Simulation summary

Crystal  Space group  System  Method  Calculated maximum gap around the Fermi energy [eV]  Calculated HOMO-LUMO gap [eV]
monoclinic As2 Ga6 P1 Sb3  Cm  neutral missing antimony atom (v_{Sb}) (site 2 of 3), 36-atom cell  DFT-HSE06  0.648  0.000